Calculated properties

Q: What does rev-vdW-DF2//r²SCAN+rVV10 give for the reaction Mo(cht)(CO)3 → C10H7MoO3* + H* (by C-H scission, on the surface's metal atoms; Mo(cht)(CO)3 = tricarbonyl(cycloheptatriene)molybdenum) at a full inhibitor layer of acetylacetone (enol) (bound by Hacac → C5H7O2* + ½ H2; 3.4 per nm²) on pristine (100) surface of TiN (supercell area of 1.78 nm²) (remark: not checked against measurements; from a constrained structure, not a true saddle)?
A: The saddle-point energy relative to the isolated reactants is 4.59 eV and the ΔE‡ shift of the TS level by the inhibitor (inhibited − uninhibited, best site on each) is 4.75 eV.